First-principles data

pristine Mo(110) against a methylated amorphous SiO₂ model of SiOCH bearing 2.8 Si-CH₃ and 1.4 OH groups per nm², initial uptake of bis(ethylbenzene)molybdenum with no inhibitor, precursor partial pressure 10 Pa / transition-state theory on rev-vdW-DF2//r2SCAN+rVV10 (no better than guessing on published processes) (remark: this method missed its lab check on sticking probabilities; first steps on ideal surfaces, not a film's selectivity; one patch of a glass that a learned potential made; the limits are for a further step that takes 1 s or no time; the slab may have a lower form; this approach missed its lab check on selectivity; uptake on Mo(110) may be too high; uptake on SiOCH may be too low) / lower limit of log_10[R_uptake(Mo(110))/R_uptake(SiOCH)] at 150 °C: 13.7 / lower limit of log_10[R_uptake(Mo(110))/R_uptake(SiOCH)] at 250 °C: 12.1 / lower limit of log_10[R_uptake(Mo(110))/R_uptake(SiOCH)] at 350 °C: 11.0 / upper limit of log10 of the uptake rate on Mo(110) over that on SiOCH at 150 °C: 15.3 / upper limit of log10 of the uptake rate on Mo(110) over that on SiOCH at 250 °C: 16.1 / upper limit of log10 of the uptake rate on Mo(110) over that on SiOCH at 350 °C: 16.6
a-SiO₂ with a surface OH coverage of 4.1 per nm², reaction O-[C3H9Si]* + HfCp(OMe)3 → O-Hf(C5H5)(OMe)2* + [C3H9Si]OMe (HfCp(OMe)3 = (cyclopentadienyl)trimethoxohafnium) at a full inhibitor layer of (dimethylamino)trimethylsilane (bound by SiMe3(NMe2) + H* → SiC3H9* + C2H7N; 2.8 per nm²), less one molecule per cell,, 1.45 nm² surface unit cell, gas-phase pressure of 10 Pa / transition-state theory on r2SCAN+rVV10 (remark: not checked against measurements; an unconfirmed saddle; one patch of a glass that a learned potential made; the slab has a lower form; with estimated vibrations) / log10 of the first-order pre-exponential factor for reaction of the adsorbed species in s⁻¹ at 250 °C: 9.3 / log10 of the surface reaction rate constant relative to the adsorbed state, k in s⁻¹, T = 250 °C: -6.5
aqueous cleavage of the Si-N bond of Si(NH2)2F-NHSiH3 (a cluster model of silicon nitride) by HO2⁻ (keeping its O-O bond), 3 added explicit waters, c(etchant) = 1 mol/L, along the associative path / r2SCAN-D4/SMD//B3LYP-D4 (remark: this method missed its lab check; probably overstates the barrier, as another protonated group would leave first; ωB97M-V's Si-N barriers are far below those from measured etch rates) / ΔG‡(25 °C, largest rise from reactants or any earlier minimum, incl. off-path): 48.9 kJ/mol / log10(k_Eyring/s⁻¹) per bond at 25 °C with 1 mol/L etchant: 4.2
a-In-Ga-O (cation ratio In:Ga = 1:1), O atom (neighbours Ga at 1.81 Å (which has 4 O), In at 2.06 Å (6 O), In at 2.30 Å (6 O); 2.9 Å from the defect) at an O vacancy (charge 0; the missing O was bonded to 1 In and 2 Ga; nearest metals Ga at 1.6 Å, In at 2.2 Å, Ga at 3.1 Å, Ga at 3.7 Å and In at 3.8 Å) / r2SCAN with half a core hole (remark: such values missed their lab check; a learned potential made the glass) / O K-edge XANES onset shift (same atom, with defect minus without): 0.02 eV / shift of the intensity-weighted mean energy of the O K-edge absorption vs. the same atom with the defect absent: -0.34 eV
gaseous SnH3(NH2), name: amidotrihydridotin / ωB97M-V//ωB97X-D3(BJ) / proportion of N 2p character in the vertically ionised molecular orbital: 82 % / proportion of H 1s character in the vertically ionised molecular orbital: 12 % / √⟨r²⟩ of the orbital emptied upon vertical ionization: 1.5 Å
a-In-Ga-O (cation ratio In:Ga = 3:1), In atom (bonded to 5 O at 2.08 to 2.24 Å), defect-free, melt-quenched sample 1 / HSE06 on r2SCAN geometries (remark: such values missed their lab check, which had only other elements; a learned potential made the glass) / quadrupole coupling constant C_Q of ¹¹⁵In: -242 MHz
gas-phase dissociation Hf(NEtMe) → Hf + NEtMe / B2GP-PLYP-D3(BJ)//ωB97X-D3(BJ) (remark: not checked against measurements; an atom's spin-orbit lowering may be too small) / BDE at 0 K: 4.00 eV
initially clean bixbyite In₂O₃(111) after adsorption of 10.1 HBr/nm², 1.78 nm² surface cell / r2SCAN+rVV10 (remark: a rebuilt layer, which a real surface needn't reach) / mean net atomic charge (Bader) before modification, surface In that gains 1 added Br neighbors: 1.90 e / ⟨q_Bader⟩ after modification, surface In coordinated by 1 added Br: 1.91 e / pre-modification average In–O back-bond distance (bonds that remain unbroken) at surface In sites that bind 1 added Br: 2.158 Å / average backbond length to O after the modification for surface In bound to 1 of the added Br (intact backbonds only): 2.183 Å
bond scission in adsorbed CH₃ yielding CH₂* + H* on the Si/Ti-terminated (131) plane of the C54 polymorph of TiSi₂ (Miller indices for a < b < c) / r2SCAN+rVV10//rev-vdW-DF2 (remark: the same calculation in rev-vdW-DF2 missed its lab check) / activation barrier relative to the adsorbed reactant: 0.84 eV
amorphous Ga2O3, Ga atom (neighbours O at 1.81, 1.83, 1.85 and 1.86 Å; nearest metal Ga at 3.02 Å; 4.39 Å from the defect) at an O vacancy (charge +1; the missing O was bonded to 3 Ga; nearest metals Ga at 1.7 Å, Ga at 2.0 Å, Ga at 2.3 Å, Ga at 3.1 Å and Ga at 3.6 Å) / LAK on r2SCAN geometries (remark: a learned potential made the glass; this form is never the stable one in HSE06) / atomic s spin population ρ_s in the PAW sphere: 0.003 electrons / p-orbital spin population in the atom's PAW sphere: 0.003 electrons / d contribution to the atomic spin moment inside the PAW sphere: 0.001 electrons
the aqueous cleavage of the Zn-O bond of Zn(OH)(H2O)2-OZn(OH)(H2O)2 (a cluster model of an oxide of In, Ga, Zn or Sn, such as IGZO or ITO) by Cl⁻, 3 further explicit waters, etchant at 1 mol/L, a path on which the metal first binds the new group / LC-ωPBE-D3(BJ)/SMD//B3LYP-D4 (remark: this method missed its lab check; the change with temperature is unreliable; the metal has fewer neighbors than in many solids, so may react far more easily than its film; the metal may hold too few waters; ωB97M-V's barriers on metals are below measured ones; forms with a further bridge, which can be much lower, were left out) / log10(k_Eyring/s⁻¹) per bond at 80 °C with 1 mol/L etchant: 6.4
NH3 adsorbed on Pt(111) / r2SCAN+rVV10//rev-vdW-DF2 (remark: the same calculation in rev-vdW-DF2 missed its lab check) / adsorption energy (negative values indicate binding): -1.36 eV
Dy-doped wurtzite AlN with Dy on 16.7% of cation sites, fully relaxed, single Al₄₀Dy₈N₄₈ SQS / PBEsol (remark: the same calculation in r2SCAN+rVV10 missed its lab check) / ordinary component of the high-frequency dielectric tensor, E ⊥ c: 5.19 / high-frequency relative permittivity ε_∞ along c: 5.36
initially unpassivated, dimerized germanium (100) in the buckled p(2×2) structure, after adsorbing 1.6 hydrogen atoms per nm², reaction 1/2 H2(g) → H(surface), 1.28 nm² surface cell / RPBE//r2SCAN+rVV10 (remark: r2SCAN+rVV10 missed its lab check on metals) / mean ΔE_rxn from zero up to this coverage: -0.34 eV
Si(110), with one H on each top Si atom, after replacing 0.8 H per nm² by F, 1.25 nm² cell / r2SCAN+rVV10 (remark: from a provisional projection) / mean ICOHP for F-Si pairs where the added F binds to 1 Si: -7.85 eV / mean ICOBI per F–Si bond, added F with 1 Si neighbors: 0.64
Si₂₈B₆P₄O₇₅ model of BPSG with three B and two P for every 14 Si, reaction P-O + HF → P-F + H-O of one molecule with one P-O bond, at one 1.56 Å bond picked as typical, with the attacked P bonded to 4 O, and the leaving O to 1 P and 1 Si at an angle of 151° to the bond, before the molecule comes / r2SCAN+rVV10 (remark: the glass is a bond-switching model) / net atomic charge on the attacked P (Bader): 3.76 e / Bader charge on the leaving O atom: -1.60 e